According to ωB97M-V//r²SCAN+rVV10, the reaction O-H* + Mo(cht)(CO)3 → O-Mo(CO)3(cht·H)* (Mo(cht)(CO)3 = tricarbonyl(cycloheptatriene)molybdenum) on amorphous SiO2 with 4.1 OH/nm² (1.45 nm² surface unit cell) (remark: r2SCAN+rVV10 missed its lab check on barriers; a lower path may exist; one patch of a glass that a learned potential made; the slab has a lower form) has an activation energy Ea referenced to the adsorbed state of 1.19 eV and a ΔETS (vs. separated reactants) of 0.03 eV. At the HSE06-D3(BJ)//r²SCAN+rVV10 level, the reaction C2H4(g) → C2H4* (addition to dangling bonds; one C atom bonds to each site) at neighbouring atoms of two dimers in one row (bare Si and bare Si) on bare Si(001)-2×1 surface (surface cell area 2.36 nm²) (remark: r2SCAN+rVV10 missed its lab check on barriers; a state with two lone dangling bonds may have a lower, spin-polarized form) shows an Ea (relative to the adsorbed state) of 0.25 eV, a relative energy of the transition state (zero = separated reactants) of -0.61 eV and a reverse barrier of 1.62 eV. According to PBE0-D3(BJ) on r²SCAN+rVV10 geometries, the reaction Al-O + H2O → Al-OH + H-O of one molecule with one Al-O bond in amorphous Al2O3 network (for one representative 1.78 Å Al–O bond, attacked Al coordinated by 5 O, leaving O by 3 Al, at 129° and 136° to the breaking bond) (remark: barely checked against measurements; a learned potential made the glass; other bonds change too; probably about 0.2 eV too low, to judge by coupled cluster on molecules; the search is unsure in glasses with a metal; includes the molecule's move from another atom, where it may react more easily; the attacked bond doesn't fully break; a higher saddle may lie on the way) has an energy barrier relative to the most stable pre-reaction complex at the bond of 1.42 eV. According to r²SCAN+rVV10, the reaction N-H* + Hf(OiPr)4 → N-Hf(OiPr)3* + iPrOH (Hf(OiPr)4 = tetraisopropoxohafnium) at a full inhibitor layer of acetylacetone (enol) (bound by Hacac + NH2* → C5H7O2* + NH3; 3.4 per nm²) on amorphous Si3N4 with surface densities of 4.3 NH2 and 4.3 NH per nm² (1.16 nm² surface unit cell) (remark: not checked against measurements; crowded by its periodic images; from a constrained structure, not a true saddle; its edge-sharing tetrahedra may be unusually reactive; one patch of a glass that a learned potential made; the slab has a lower form) has an activation energy Ea referenced to the adsorbed state of 5.43 eV. According to rev-vdW-DF2//r²SCAN+rVV10, the etch step (*Ge)(*Si)SiCl2 → the surface without it + SiCl2(g) (SiCl2 leaving; once the site has reacted with 1 Cl2) on Si0.5Ge0.5(100)-(2×1), with one Cl on each dimer atom (surface unit cell of 1.22 nm²) (remark: r2SCAN+rVV10 missed its lab check on barriers; a lower path may exist; includes the strain of a crowded layer; no saddle was found; one random arrangement of the alloy) has a barrier height of 1.46 eV and an overall barrier height with desorption, max(Ej − Ei) for state j after state i of 1.46 eV.